HSE06 on r²SCAN geometries predicts that MgZnO2 (Pmc21) with Ga on 6.25% of the Zn sites (1.3×10²¹ cm⁻³) (ordered alloy, periodic array of neutral dopants, at the undoped r2SCAN lattice, no spin-orbit coupling) (remark: not checked against measurements) has a Fermi level relative to the conduction band minimum in the rigid-band model of the undoped host with the same number of electrons of 1.103 eV and a DOS(E<sub>F</sub>) of the pristine host under equivalent rigid-band electron doping of 2.2e+21 per eV per cm³.
TASK on r²SCAN geometries gives α-phase Ga<sub>2</sub>O<sub>3</sub> (R-3c) where F occupies 1.04% of the O sites, dopant density 6.5 × 10²⁰ cm⁻³ (periodic charge-neutral doping, pristine r2SCAN lattice constants, SOC not included) (remark: not checked against measurements) a Fermi level relative to the conduction band minimum of the undoped host at the same electron concentration with a jellium background of 0.825 eV.
TASK on r²SCAN geometries gives antimony-doped diamond (Fd-3m, 0.781% of C sites substituted, 1.4×10²¹ cm⁻³) (periodic charge-neutral doping, pristine r2SCAN lattice constants, SOC not included) (remark: not checked against measurements) a Fermi level relative to the conduction band minimum in the rigid-band model of the undoped host with the same number of electrons of 0.281 eV and a DOS(E<sub>F</sub>) of the pristine host under equivalent rigid-band electron doping of 7.6e+21 per eV per cm³.
HSE06 on r²SCAN geometries predicts that InGaZnO4 (R3m) with B on 11.1% of the Zn sites (1.4×10²¹ cm⁻³) (crystal with Ga and Zn in separate layers, periodic array of neutral dopants, at the undoped r2SCAN lattice, site symmetry m, no spin-orbit coupling) (remark: not checked against measurements; another form is close in energy, and other methods may prefer it) has a Fermi level relative to the conduction band minimum in the rigid-band model of the undoped host with the same number of electrons of 1.329 eV and a DOS(E<sub>F</sub>) of the pristine host under equivalent rigid-band electron doping of 2e+21 per eV per cm³.